Calculated properties

PBE0-D3(BJ)/SMD//B3LYP-D4 run on aqueous oxidation of the Si-Si bond of Si(OSiH3)3-SiH3 (a cluster model of silicon under its native oxide) by peracetic acid, with 3 extra water molecules treated explicitly, 1 mol L⁻¹ etchant, oxidation via a multistep mechanism (remark: this method missed its lab check; the change with temperature is unreliable) finished: log10 of the Eyring rate constant per bond (s⁻¹) at 80 °C and 1 M etchant = -0.5
DFT (PBEsol) run on Al substituting for Cu at the (211) twin boundary in θ-CuAl₂, one antisite per 0.74 nm² of boundary area (remark: not checked against measurements) finished: Rice-Wang change in work of separation per antisite atom, with the antisite atom at its most stable site on either fracture surface (negative = embrittling) = -0.24 eV
PBEsol on r2SCAN geometries run on ZnO (P63mc), I2 stacking fault on (0001), under 2% tensile biaxial strain in the plane finished: change in electron potential energy across the fault in the direction of the cation face = -0.237 eV
HSE06-D3(BJ)//r2SCAN+rVV10 run on H-covered Si(110) with one adatom bound to each topmost Si, etch step (*Si)(*SiH)SiF2 + HF(g) + H2O(g) → (*Si)SiF3 + *SiH2 + H2O(g) (HF breaking the Si-Si chain bond, with H2O as the proton's relay; once the site has reacted with 1 HF), simulation cell of 1.25 nm² (remark: its k-points omit Γ, so the gap may be too wide) finished: theoretical pre-reaction bandgap of the thin slab with surface states = 2.49 eV, slab HOMO energy vs. vacuum before the reaction step = -5.75 eV, lowest unoccupied level of the slab relative to the vacuum level before reaction = -3.26 eV, theoretical thin-slab bandgap (transition state, surface states included) = 2.29 eV, theoretical electronic band gap of the thin slab model at the end of the step, including surface states, with any evolved gas removed = 2.45 eV, position of the slab's highest occupied electronic level after the step and loss of any gaseous product (vacuum level set to zero) = -5.90 eV
r2SCAN+rVV10 run on TiN(111), with a full layer of O in the places of the next N, and H on one O in three, carrying the product of Mo(CO)6 → Mo(CO)5* + CO, reaction Mo(CO)5* + H2 → Mo(CO)4(H2)* + CO, A = 0.93 nm² per cell (remark: not checked against measurements; the precursor's own reaction is doubtful) finished: ΔE_r for forming the adsorbed products from the non-interacting reactants = 0.76 eV, reaction energy between isolated reactants and isolated products = 1.06 eV, gaseous product desorption energy = 0.30 eV
RPBE//r2SCAN+rVV10 run on bare amorphous InGaZnO4, etch step *GaF2 + HF(g) → *GaF2-F + H (on 1 O) (HF splitting its H-F bond; once the site has reacted with 2 HF), 1.16 nm² cell (remark: not checked against measurements; a surface atom is also pulled from its site; one patch of a glass that a learned potential made; other bonds change too; the product isn't quite the equation's) finished: energy of reaction, separated reactants to product = -0.63 eV
HISS run on O vacancy with 2 N in place of 2 O beside it near the interface of amorphous Al₂O₃ on amorphous InGaZnO₄, 1.5 angstroms inside the InGaZnO₄ (amorphous) from interface 1 (remark: one site in one model; a nearby site is lower; a lower state of another sort isn't counted; a lower structure may be missing; not checked against measurements) finished: energy of the passivating reaction with atom exchange against N₂ and O₂ molecules (negative when exothermic), Fermi level mid-gap in amorphous InGaZnO₄ = 7.73 eV
ωB97X-D3(BJ) run on Ru(CO)₄···CH₃OH precursor complex on the gas-phase oxidative-addition pathway to RuH(CH₃O)(CO)₄, calculated as a singlet finished: length of the O–H bond that is cleaved in the reaction = 0.96 Å, Mayer bond index of the O-H bond that the reaction cleaves = 0.96, r_Ru–O (bond formed during the reaction) = 2.38 Å, bond order (Mayer) of the Ru–O bond formed on going from reactants to products = 0.21, r_Ru–H (bond formed during the reaction) = 2.86 Å, bond order (Mayer) of the Ru–H bond formed on going from reactants to products = 0.00